First-principles data

HISS gives missing O atom with 2 H atoms added, near the boundary of amorphous Al2O3 on amorphous InGa3Zn2O8 (within non-crystalline InGa3Zn2O8, 4.9 Å from interface no. 1) (remark: one site in one model; the glass itself may hold the carrier; the passivant doesn't stay bonded at the defect; a nearby site is lower; a lower state of another sort isn't counted; includes a wider rearrangement of the stack; an unsure charge correction; the same calculation in HSE06 missed its lab check) a +4/+3 trap level above the valence band edge of amorphous InGa3Zn2O8 of 3.36 eV. HSE06 predicts that missing O atom with 2 H atoms added, near the boundary of amorphous HfO2 on amorphous InGa3Zn2O8 (within non-crystalline HfO2, 0.2 Å from interface no. 1) (remark: one site in one model; one charge is only metastable; the passivant doesn't stay bonded at the defect; this method missed its lab check) has a +4/+2 trap level above the valence band edge of amorphous InGa3Zn2O8 of 3.43 eV.